Simulation summary

Q: What does DFT-HSE06 give for N on O's site next to Zn on Al's site in α-Al2O3 in R-3c (charge +1, spin 1/2, about C1 symmetry, nucleus: Zn with 4 O at 1.84 to 2.01 Å and 1 N at 2.22 Å, part of the defect, 2.22 Å from the atom with the most spin) (remark: this charge is never the stable one)?
A: The quadrupole coupling eQVzz/h of ⁶⁷Zn is -27.9 MHz, the field-gradient asymmetry η is 0.15, the net spin on the atom (in its Voronoi cell) is 0.021 electrons, the net s spin on the atom (in its PAW sphere) is -0.004 electrons, the net p spin on the atom (in its PAW sphere) is -0.004 electrons and the net d spin on the atom (in its PAW sphere) is 0.026 electrons.

Task: estimate the DFT-HSE06 result for the point defect Zn_La in A-La2O3 (charge +1, spin 1, about Cs symmetry, nucleus: Zn with 4 O at 2.00 to 2.09 Å, part of the defect, 3.34 Å from the atom with the most spin) (remark: a lower, rearranged state exists).
Answer: quadrupole coupling eQVzz/h of ⁶⁷Zn 21.7 MHz, field-gradient asymmetry η 0.11, net spin on the atom (in its Voronoi cell) -0.005 electrons, net s spin on the atom (in its PAW sphere) -0.001 electrons, net p spin on the atom (in its PAW sphere) -0.002 electrons and net d spin on the atom (in its PAW sphere) 0.001 electrons